{"formula": "C28H30O2S2", "sg": "P-1, No. 2", "case": "1.5 GPa", "xc": "rVV10", "remark": "doubtful: the cell isn't fully relaxed", "computed band-gap energy [eV]": 0.5}
{"formula": "AlV2C", "sg": "R-3m, No. 166", "xc": "HSE06", "computed band-gap energy [eV]": 0.0, "experiment": "AlV2C (MAX phase, P63/mmc): band gap = 0 eV (a metal, no gap)"}
{"formula": "AlAu3Sr2Ge4", "sg": "P-4m2, No. 115", "xc": "WC", "computed band-gap energy [eV]": 0.0}
{"formula": "PdPtMnTe6", "sg": "P312", "xc": "MS-B86bl", "computed band-gap energy [eV]": 0.0}
{"formula": "In2SeS", "sg": "Cm, No. 8", "xc": "HSE06+D3", "remark": "doubtful: it relaxed to a cell whose proportions differ from the given one's by over 8%", "computed band-gap energy [eV]": 2.3}
{"formula": "BaLiH3", "sg": "Pm-3m, No. 221", "xc": "SCAN", "computed band-gap energy [eV]": 2.8}
{"formula": "BiCaK", "sg": "P4/nmm, No. 129", "xc": "optB88-vdW", "computed band-gap energy [eV]": 1.0}
{"formula": "Rb2GeBr2I2", "sg": "I4/mmm, No. 139", "xc": "HSE06", "computed band-gap energy [eV]": 1.8}
{"formula": "PbCsI3", "sg": "Cmcm, No. 63", "case": "+0.8% isotropic strain within the (001) plane", "xc": "B3LYP", "computed band-gap energy [eV]": 3.5}
{"formula": "Cu2RuO2F4", "sg": "C2/m, No. 12", "case": "using the RuAg2O2F4 cell parameters", "xc": "r2SCAN", "computed band-gap energy [eV]": 0.7}
{"formula": "Sn2SeTe", "case": "sheet, biaxially strained in plane by +1.2%", "xc": "PBEsol", "computed band-gap energy [eV]": 0.3}
{"formula": "PS3F", "sg": "Pc, No. 7", "case": "+1.2% isotropic strain within the (100) plane", "xc": "revPBE0", "computed band-gap energy [eV]": 4.2}